DFT results

Task: estimate the DFT-LDA result for SbB3N4 (P-6m2) (in the AlB3N4 lattice) (remark: doubtful).
Answer: electronic DOS in a window of about ±0.2 eV centered on the Fermi energy 0.123 states/eV per atom

Q: What does r²SCAN give for Ir2WTa (P4/mmm)?
A: The electronic DOS in a window of about ±0.2 eV centered on the Fermi energy is 0.583 states/eV per atom and the mean Fermi speed is 6.528 10⁵ m/s.

Q: What does WC give for AlCu2Ir (R3m) (under 2.5 GPa pressure)?
A: The electronic DOS in a window of about ±0.2 eV centered on the Fermi energy is 0.446 states/eV per atom.

Task: estimate the GGA-PBEsol result for PdNiGeSi (Pm) (+1.6% uniaxial strain along [100]).
Answer: electronic DOS in a window of about ±0.2 eV centered on the Fermi energy 0.304 states/eV per atom

Q: What does GGA-PBE give for ZnCd2Pt (P4/mmm) (uniaxially strained by +2% along [001])?
A: The electronic DOS in a window of about ±0.2 eV centered on the Fermi energy is 0.343 states/eV per atom and the mean Fermi speed is 9.735 10⁵ m/s.

Task: estimate the r²SCAN result for Heusler Pd2LiGe.
Answer: electronic DOS in a window of about ±0.2 eV centered on the Fermi energy 0.418 states/eV per atom and mean Fermi speed 7.727 10⁵ m/s

Task: estimate the GGA-PBEsol result for an isolated sheet of Ni3VTe8 (+0.75% in-plane biaxial strain).
Answer: electronic DOS in a window of about ±0.2 eV centered on the Fermi energy 0.705 states/eV per atom, spin polarization ratio near the Fermi energy 18.85 %, max. atomic spin moment ms 1.110 μ_B, strain energy Es 0.245 meV/atom and avg. in-plane σ2D (tension > 0) 0.124 N/m

Task: estimate the PBE+D3(BJ) result for SnCu2Ag (Fm-3m) (ε_biax = +4.5% in the (111) plane, all other strains zero).
Answer: electronic DOS in a window of about ±0.2 eV centered on the Fermi energy 0.252 states/eV per atom and mean Fermi speed 10.37 10⁵ m/s